First-principles data

Task: estimate the r2SCAN with independent particles and HSE06's gap, at long wavelengths result for AsCa4Cl5 (space group Cmmm, No. 65).
Answer: long-wavelength birefringence in the independent-particle approximation 0.017 and index of refraction n(λ → ∞) at the independent-particle level 1.90

Task: estimate the r2SCAN with independent particles and HSE06's gap, at long wavelengths result for clinocervantite (antimony tetroxide).
Answer: long-wavelength birefringence in the independent-particle approximation 0.122 and index of refraction n(λ → ∞) at the independent-particle level 2.14
Experimentally, SbO2 (phase not stated) has a refractive index of 2 (at 589 nm, 298 K).